Computed values

formula  symmetry  system  functional  result
BiSb2Te  R3m  -  G₀W₀@r2SCAN  lifetime of electrons at 2 eV by G0W0 6.8 fs; inelastic mean free path of electrons at 2 eV by G0W0 8.5 nm; inelastic mean free path of electrons at 5 eV by G0W0 2.4 nm; lifetime of holes at 2 eV by G0W0 8.8 fs; inelastic mean free path of holes at 2 eV by G0W0 10.6 nm
GaNi  P6/mmm  -  G₀W₀@r2SCAN  lifetime of electrons at 2 eV by G0W0 8.9 fs; inelastic mean free path of electrons at 2 eV by G0W0 7.1 nm; inelastic mean free path of electrons at 5 eV by G0W0 2.2 nm; lifetime of holes at 2 eV by G0W0 5.0 fs; inelastic mean free path of holes at 2 eV by G0W0 0.9 nm
Ni2Ga2Al  P-3m1  -  G₀W₀@r2SCAN  lifetime of electrons at 2 eV by G0W0 13.6 fs; inelastic mean free path of electrons at 2 eV by G0W0 10.0 nm; inelastic mean free path of electrons at 5 eV by G0W0 3.5 nm; lifetime of holes at 2 eV by G0W0 9.0 fs; inelastic mean free path of holes at 2 eV by G0W0 1.2 nm
C2ScW  P63/mmc  -  G₀W₀@r2SCAN  lifetime of electrons at 2 eV by G0W0 10.8 fs; inelastic mean free path of electrons at 2 eV by G0W0 3.9 nm; inelastic mean free path of electrons at 5 eV by G0W0 1.0 nm; lifetime of holes at 2 eV by G0W0 4.7 fs; inelastic mean free path of holes at 2 eV by G0W0 1.4 nm
AlB2-type tantalum diboride  P6/mmm  -  G₀W₀@r2SCAN  lifetime of electrons at 2 eV by G0W0 9.4 fs; inelastic mean free path of electrons at 2 eV by G0W0 9.1 nm; inelastic mean free path of electrons at 5 eV by G0W0 2.1 nm; lifetime of holes at 2 eV by G0W0 13.0 fs; inelastic mean free path of holes at 2 eV by G0W0 11.8 nm
Bi3Sb6Sn  R3m  start: r²SCAN  G₀W₀@r2SCAN  lifetime of electrons at 2 eV by G0W0 18.0 fs; inelastic mean free path of electrons at 2 eV by G0W0 15.3 nm; lifetime of holes at 2 eV by G0W0 9.1 fs; inelastic mean free path of holes at 2 eV by G0W0 6.6 nm; inelastic mean free path of electrons at 5 eV by G0W0 1.8 nm
AcBi2Mg2  P-3m1  start: r²SCAN  G₀W₀@r2SCAN  lifetime of electrons at 2 eV by G0W0 4.2 fs; inelastic mean free path of electrons at 2 eV by G0W0 2.4 nm; lifetime of holes at 2 eV by G0W0 18.6 fs; inelastic mean free path of holes at 2 eV by G0W0 7.6 nm; inelastic mean free path of electrons at 5 eV by G0W0 0.7 nm
NiSi2  Fm-3m  -  G₀W₀@r2SCAN  lifetime of electrons at 2 eV by G0W0 10.6 fs; inelastic mean free path of electrons at 2 eV by G0W0 8.9 nm; inelastic mean free path of electrons at 5 eV by G0W0 4.1 nm; lifetime of holes at 2 eV by G0W0 13.1 fs; inelastic mean free path of holes at 2 eV by G0W0 9.0 nm
Be3Cu4Zn  P4/mmm  -  G₀W₀@r2SCAN  lifetime of electrons at 2 eV by G0W0 13.5 fs; inelastic mean free path of electrons at 2 eV by G0W0 16.6 nm; inelastic mean free path of electrons at 5 eV by G0W0 3.2 nm; lifetime of holes at 2 eV by G0W0 11.7 fs; inelastic mean free path of holes at 2 eV by G0W0 6.5 nm
1T-zirconium(IV) telluride  -  -  G₀W₀@r2SCAN  lifetime of electrons at 2 eV by G0W0 3.4 fs; inelastic mean free path of electrons at 2 eV by G0W0 0.8 nm; inelastic mean free path of electrons at 5 eV by G0W0 1.3 nm; lifetime of holes at 2 eV by G0W0 6.1 fs; inelastic mean free path of holes at 2 eV by G0W0 2.6 nm
GaNi3Zn2  P-3m1  -  G₀W₀@r2SCAN  lifetime of electrons at 2 eV by G0W0 6.3 fs; inelastic mean free path of electrons at 2 eV by G0W0 8.2 nm; inelastic mean free path of electrons at 5 eV by G0W0 2.8 nm; lifetime of holes at 2 eV by G0W0 2.9 fs; inelastic mean free path of holes at 2 eV by G0W0 0.3 nm
TiNiPd2  P4/mmm  -  G₀W₀@r2SCAN  lifetime of electrons at 2 eV by G0W0 2.3 fs; inelastic mean free path of electrons at 2 eV by G0W0 1.3 nm; inelastic mean free path of electrons at 5 eV by G0W0 1.1 nm; lifetime of holes at 2 eV by G0W0 11.0 fs; inelastic mean free path of holes at 2 eV by G0W0 2.7 nm
Hf3ZrN4  P63/mmc  -  G₀W₀@r2SCAN  lifetime of electrons at 2 eV by G0W0 8.9 fs; inelastic mean free path of electrons at 2 eV by G0W0 5.3 nm; inelastic mean free path of electrons at 5 eV by G0W0 0.7 nm; lifetime of holes at 2 eV by G0W0 5.6 fs; inelastic mean free path of holes at 2 eV by G0W0 4.2 nm
BHgS  R-3m  -  G₀W₀@r2SCAN  lifetime of electrons at 2 eV by G0W0 13.6 fs; inelastic mean free path of electrons at 2 eV by G0W0 10.3 nm; inelastic mean free path of electrons at 5 eV by G0W0 2.7 nm; lifetime of holes at 2 eV by G0W0 7.8 fs; inelastic mean free path of holes at 2 eV by G0W0 8.8 nm
AgIn  Pm-3m  -  G₀W₀@r2SCAN  lifetime of electrons at 2 eV by G0W0 14.1 fs; inelastic mean free path of electrons at 2 eV by G0W0 22.5 nm; inelastic mean free path of electrons at 5 eV by G0W0 4.7 nm; lifetime of holes at 2 eV by G0W0 12.6 fs; inelastic mean free path of holes at 2 eV by G0W0 15.6 nm
NbScTe3  R3m  start: r²SCAN  G₀W₀@r2SCAN  lifetime of electrons at 2 eV by G0W0 4.0 fs; inelastic mean free path of electrons at 2 eV by G0W0 0.8 nm; lifetime of holes at 2 eV by G0W0 6.7 fs; inelastic mean free path of holes at 2 eV by G0W0 2.6 nm; inelastic mean free path of electrons at 5 eV by G0W0 1.0 nm
Bi2Sb  Imma  start: r²SCAN  G₀W₀@r2SCAN  lifetime of electrons at 2 eV by G0W0 11.3 fs; inelastic mean free path of electrons at 2 eV by G0W0 14.6 nm; lifetime of holes at 2 eV by G0W0 16.6 fs; inelastic mean free path of holes at 2 eV by G0W0 12.3 nm; inelastic mean free path of electrons at 5 eV by G0W0 2.0 nm
PdSi2  Fm-3m  -  G₀W₀@r2SCAN  lifetime of electrons at 2 eV by G0W0 10.0 fs; inelastic mean free path of electrons at 2 eV by G0W0 7.8 nm; inelastic mean free path of electrons at 5 eV by G0W0 2.9 nm; lifetime of holes at 2 eV by G0W0 13.3 fs; inelastic mean free path of holes at 2 eV by G0W0 11.9 nm
N4Zr5  I4/m  start: r²SCAN  G₀W₀@r2SCAN  lifetime of electrons at 2 eV by G0W0 7.0 fs; inelastic mean free path of electrons at 2 eV by G0W0 3.3 nm; lifetime of holes at 2 eV by G0W0 4.3 fs; inelastic mean free path of holes at 2 eV by G0W0 1.8 nm; inelastic mean free path of electrons at 5 eV by G0W0 0.6 nm
CdIn3Sn2  P4/mmm  start: r²SCAN  G₀W₀@r2SCAN  lifetime of electrons at 2 eV by G0W0 11.1 fs; inelastic mean free path of electrons at 2 eV by G0W0 13.5 nm; lifetime of holes at 2 eV by G0W0 10.1 fs; inelastic mean free path of holes at 2 eV by G0W0 11.0 nm; inelastic mean free path of electrons at 5 eV by G0W0 2.7 nm
HfB4  P4/mbm  start: r²SCAN  G₀W₀@r2SCAN  lifetime of electrons at 2 eV by G0W0 8.9 fs; inelastic mean free path of electrons at 2 eV by G0W0 3.3 nm; lifetime of holes at 2 eV by G0W0 10.8 fs; inelastic mean free path of holes at 2 eV by G0W0 7.4 nm; inelastic mean free path of electrons at 5 eV by G0W0 0.7 nm
C2ScTa  R-3m  -  G₀W₀@r2SCAN  lifetime of electrons at 2 eV by G0W0 16.5 fs; inelastic mean free path of electrons at 2 eV by G0W0 10.2 nm; inelastic mean free path of electrons at 5 eV by G0W0 1.6 nm; lifetime of holes at 2 eV by G0W0 9.2 fs; inelastic mean free path of holes at 2 eV by G0W0 4.6 nm
ScTiH4  R-3m  start: r²SCAN  G₀W₀@r2SCAN  lifetime of electrons at 2 eV by G0W0 2.8 fs; inelastic mean free path of electrons at 2 eV by G0W0 0.8 nm; lifetime of holes at 2 eV by G0W0 2.6 fs; inelastic mean free path of holes at 2 eV by G0W0 1.2 nm; inelastic mean free path of electrons at 5 eV by G0W0 0.2 nm
BaBiIn2  Cmcm  -  G₀W₀@r2SCAN  lifetime of electrons at 2 eV by G0W0 10.2 fs; inelastic mean free path of electrons at 2 eV by G0W0 5.6 nm; inelastic mean free path of electrons at 5 eV by G0W0 1.1 nm; lifetime of holes at 2 eV by G0W0 5.5 fs; inelastic mean free path of holes at 2 eV by G0W0 2.3 nm